Computed values

Calculations on TaV6N7 in R-3 with MS2 (remark: doubtful: it includes the strain energy of another functional's geometry) yield an enthalpy of formation of -1.1 eV/atom.

Calculations on hexagonal GaP in P6̄m2 with PET-OMAD-S (machine-learned potential) yield an enthalpy of formation of 0.1 eV/atom. When GaP (cubic, F-43m) is measured, the formation enthalpy is -0.529 eV/atom.

Calculations on monoclinic ZrTi₂NbN₄ in P2/m with PET-MAD-S 1.6 (machine-learned potential) yield an enthalpy of formation of -1.7 eV/atom.

Calculations on GaAlO3 in Pm-3m with MS2 yield an enthalpy of formation of -1.7 eV/atom.

With DFT-LDA, we obtain for rhombohedral Li₂CdSnGa₂ in R3m (remark: doubtful: it includes the strain energy of another functional's geometry) an enthalpy of formation of -0.2 eV/atom.

With GGA-PBEsol, we obtain for rhombohedral In₆GaSb₂As₅ in R3m an enthalpy of formation of -0.1 eV/atom.

Calculations on Tl4Ga4SSe7 in P3m1 with r²SCAN+D4 (remark: doubtful: it includes the strain energy of another functional's geometry) yield an enthalpy of formation of -0.4 eV/atom.

With r2SCAN meta-GGA, we obtain for Na2NiAlF7 in Imma (remark: doubtful: it includes the strain energy of another functional's geometry) an enthalpy of formation of -3.1 eV/atom.

With GGA-PBE, we obtain for HfSnO4 in Pnc2 an enthalpy of formation of -2.6 eV/atom.

With rSCAN, we obtain for trigonal ordered MoSe₀.₇₅Te₁.₂₅ in P3m1 (remark: doubtful: it includes the strain energy of another functional's geometry) an enthalpy of formation of -0.5 eV/atom.

With r2SCAN meta-GGA, we obtain for tetragonal Ru₂CoPtSi₈ in P4mm (remark: doubtful: it includes the strain energy of another functional's geometry) an enthalpy of formation of -0.3 eV/atom.

With GGA-PBEsol, we obtain for Ga5AlP2As4 in R3 an enthalpy of formation of -0.4 eV/atom.

With PET-OMat-S (machine-learned potential), we obtain for rhombohedral CsAgH₂ in R3̄m an enthalpy of formation of 0.3 eV/atom.

Calculations on B2NAs in Amm2 with r2SCAN meta-GGA (remark: doubtful: it includes the strain energy of another functional's geometry) yield an enthalpy of formation of 0.1 eV/atom.

Calculations on tetragonal ordered Ca₀.₅Sr₀.₅SnO₃ in P4/mmm with r2SCAN meta-GGA yield an enthalpy of formation of -2.4 eV/atom.

With r2SCAN meta-GGA, we obtain for rhombohedral Hf₄VC₅ in R3̄m an enthalpy of formation of -1.0 eV/atom.

Calculations on monoclinic Sr₂PbSnO₆ in C2/m with GGA-PBE yield an enthalpy of formation of -2.0 eV/atom.

Calculations on tetragonal Ba₂SrZr₃O₉ in P4/mmm with GGA-PBE yield an enthalpy of formation of -3.3 eV/atom.

Calculations on hexagonal YNbSe₂Te₂ in P6̄m2 with PBE+D3(BJ) yield an enthalpy of formation of -0.8 eV/atom.

Calculations on tetragonal Li₃PS₂Se₂ in P4̄2m (Cmm2 order with 57% unlike pairs) with GGA-PBE (remark: doubtful: the cells may differ in a second way, such as a distortion that only some of them made, so their differences needn't come from the stated change) yield an enthalpy of formation of -0.9 eV/atom.

Calculations on monoclinic ordered In₂S₁.₅Se₁.₅ in P2/m with DFT-LDA yield an enthalpy of formation of -0.6 eV/atom.

With GGA-PBE, we obtain for TaP2VO10 in Amm2 (remark: doubtful: it includes the strain energy of another functional's geometry) an enthalpy of formation of -2.0 eV/atom.

With DFT-LDA, we obtain for CdHg2Se3 in Cm (remark: doubtful: it includes the strain energy of another functional's geometry) an enthalpy of formation of -0.3 eV/atom.

With r2SCAN meta-GGA, we obtain for monoclinic ordered Ge₀.₅Si₀.₅O₂ in Cc an enthalpy of formation of -2.4 eV/atom.